Simulation summary

Task: estimate the r2SCAN+SOC result for W₁₅Li (R3̄m) (dopants close together) (remark: doubtful: it includes the strain energy of another functional's geometry).
Answer: pair interaction energy E_int (negative values indicate attraction) 0.098 eV

Q: What does r2SCAN meta-GGA give for Mo₆S₇Br (R3̄) (dopants on mutually distant sites)?
A: The pair interaction energy E_int (negative values indicate attraction) is -0.101 eV.

Q: What does DFT (PBEsol) give for Al₉Ga₁₃In₂N₁₅P₉ (P31m) (dopants on mutually distant sites) (remark: doubtful: the cells may differ in a second way, such as a distortion that only some of them made, so their differences needn't come from the stated change)?
A: The pair interaction energy E_int (negative values indicate attraction) is -1.065 eV.

Q: What does r2SCAN+SOC give for Sc2Cu2Hf2AsS7 (P21/m) (middle pair) (remark: doubtful: the cell, or its vacuum, may be too small for this result)?
A: The pair interaction energy E_int (negative values indicate attraction) is -0.232 eV.

Q: What does HSE06 hybrid DFT give for InSn5Ge6Si4 (P1) (middle pair) (remark: doubtful: it includes the strain energy of another functional's geometry)?
A: The pair interaction energy E_int (negative values indicate attraction) is 0.097 eV.

Task: estimate the EAM (force field) result for Pt16Au2Ag9 (C2/m) (far pair).
Answer: pair interaction energy E_int (negative values indicate attraction) -0.029 eV

Q: What does HISS give for BiHf₉Si₅ (Amm2) (mid pair) (remark: doubtful: it includes the strain energy of another functional's geometry)?
A: The pair interaction energy E_int (negative values indicate attraction) is -0.243 eV.

Q: What does PET-OMAD-S (machine-learned potential) give for Ag8PdZnAl2 (P4mm) (middle pair)?
A: The pair interaction energy E_int (negative values indicate attraction) is -0.063 eV.

Task: estimate the PET-OMat-S (machine-learned potential) result for HgCd₅SbSe₅ (R3) (dopants on mutually distant sites).
Answer: pair interaction energy E_int (negative values indicate attraction) 0.115 eV

Q: What does DFT (PBEsol) give for Mg₇PTe₈ (Cm) (dopants on mutually distant sites)?
A: The pair interaction energy E_int (negative values indicate attraction) is -0.334 eV.

Task: estimate the HSE06 hybrid DFT result for AlNb₇B₆ (P1̄) (dopants on mutually distant sites) (remark: doubtful: it includes the strain energy of another functional's geometry).
Answer: pair interaction energy E_int (negative values indicate attraction) -0.302 eV

Task: estimate the LAK result for Al₇SiP₆As₂ (P1) (dopants close together) (remark: doubtful: it includes the strain energy of another functional's geometry).
Answer: pair interaction energy E_int (negative values indicate attraction) 0.022 eV

Q: What does MACE-MPA-0 (machine-learned potential) give for FeIn₇P₈ (Fmm2) (dopants close together)?
A: The pair interaction energy E_int (negative values indicate attraction) is 0.173 eV.

Task: estimate the r2SCAN meta-GGA result for Mg₁₂B₂₃C (C2) (mid pair) (remark: doubtful).
Answer: pair interaction energy E_int (negative values indicate attraction) -0.009 eV

Task: estimate the HSE06 hybrid DFT result for Ga₆AuPd₅Mg₃Ca₃ (P31m) (dopants on mutually distant sites) (remark: doubtful: it includes the strain energy of another functional's geometry).
Answer: pair interaction energy E_int (negative values indicate attraction) -0.009 eV

Task: estimate the r2SCAN meta-GGA result for Sn₄AuAg₁₁ (Pm) (dopants close together).
Answer: pair interaction energy E_int (negative values indicate attraction) 0.047 eV

Task: estimate the DFT (PBEsol) result for Ba9LaAu4Bi2 (C2/m) (middle pair) (remark: doubtful).
Answer: pair interaction energy E_int (negative values indicate attraction) 0.034 eV

Q: What does DFT (PBEsol) give for PtAl₇Fe₈ (Fd3̄m) (dopants on mutually distant sites) (remark: doubtful: the cells may differ in a second way, such as a distortion that only some of them made, so their differences needn't come from the stated change)?
A: The pair interaction energy E_int (negative values indicate attraction) is -0.174 eV.

Q: What does HSE06 hybrid DFT give for Ni₁₁AsSi₄ (P4/mmm) (mid pair) (remark: doubtful: it includes the strain energy of another functional's geometry)?
A: The pair interaction energy E_int (negative values indicate attraction) is 0.815 eV.

Q: What does SevenNet-0 (machine-learned potential) give for Pd2Au16In9 (Cm) (middle pair)?
A: The pair interaction energy E_int (negative values indicate attraction) is -0.020 eV.

Task: estimate the DFT (PBEsol) result for Al₁₀Pb₂Ga₁₃N₂₅ (P1) (dopants on mutually distant sites) (remark: doubtful: the reference from which the result counts may be unsound).
Answer: pair interaction energy E_int (negative values indicate attraction) -0.294 eV

Task: estimate the DFT (PBEsol) result for In6Ga6PN9As2 (Pm) (close pair).
Answer: pair interaction energy E_int (negative values indicate attraction) -0.101 eV

Q: What does PET-MAD-S 1.6 (machine-learned potential) give for Sn₇ZnIr₄ (Immm) (dopants close together)?
A: The pair interaction energy E_int (negative values indicate attraction) is 0.081 eV.

Task: estimate the PET-OMAD-S (machine-learned potential) result for ScMg₁₁B₄N₁₂ (Cm) (dopants close together).
Answer: pair interaction energy E_int (negative values indicate attraction) 1.246 eV